{"formula": "Ba2F5", "sg": "Ibam", "case": "Cl substituting for F (site 2 of 3), 10% Cl", "xc": "r2SCAN meta-GGA", "density of states within about 0.4 eV of the Fermi energy [states/eV per atom]": 0.328}
{"formula": "gadolinium orthoniobate (GdNbO₄)", "sg": "P2/c", "case": "(001) surface plane, 10.6 Å film", "xc": "r2SCAN meta-GGA", "CBM depth below vacuum [eV]": 3.43}
{"formula": "uranium nitride chloride (UNCl)", "sg": "P4/nmm", "case": "(100) surface plane, 3.8 Å film", "xc": "HISS", "total magnetic moment per atom [μB per atom]": 0.67}
{"formula": "CuSiAsS", "sg": "R3m", "case": "(11-20) surface, 9.4 Å film", "xc": "HSE06 hybrid DFT", "calculated Eg [eV]": 0.99}
{"formula": "Ga2NAs", "sg": "Pmc21", "case": "neutral Ga vacancy (site 2 of 2), 32-atom cell, from the pure elements", "xc": "r2SCAN meta-GGA", "E_f [eV]": 2.94}
{"formula": "Ag₂MgBa₃", "sg": "P4/mmm", "case": "neutral point defect V_Ag, 24-atom cell, from the pure elements", "xc": "DFT (PBEsol)", "E_f [eV]": 0.52}
{"formula": "B20 iron monosilicide", "case": "point defect Rh_Fe, 1 in 32", "xc": "SevenNet-l3i5+D3(BJ) (machine-learned potential)", "substitutional energy [eV]": -0.14}
{"formula": "VGdO₃", "sg": "Pnma", "case": "(001) surface plane, 5.3 Å film", "xc": "DFT (PBEsol)", "remark": "not the ground state", "WF [eV]": 3.18}